Simulation summary

DFT (LDA) predicts that hexagonal SbB5N6 (P-6m2) has a calculated band gap of 0.0 eV.